Ag1 Au2 Mg2 (#12) was studied in r2SCAN, where its E_form equals -0.39 eV atom⁻¹.

UCo4B4 (P42/nmc) was studied in r2SCAN, where its L* (CIELAB colour) equals 79, its a* (CIELAB colour) equals 0.00, its b* coordinate in CIELAB colour space equals 4 and its CIE 1976 a,b chroma equals 4.

Rb2PbPuSe4 (P2/m) was studied in r²SCAN+rVV10 shifted to the HSE06 gap, where its refractive index n at 589 nm for polarisation normal to (100) equals 2.45, its index of refraction along c at a wavelength of 589 nm equals 2.49 and its n (E ∥ b, λ = 589 nm) equals 2.61.

Within r²SCAN+rVV10, Bi3 Rb3 S8 Sn1 (#166) is found to have an average atomic basin volume of rubidium from Bader analysis of 27.9 Å^3, an average atomic basin volume of bismuth from Bader analysis of 22.3 Å^3, an average atomic basin volume of tin from Bader analysis of 15.0 Å^3 and an average atomic basin volume of sulfur from Bader analysis of 31.7 Å^3.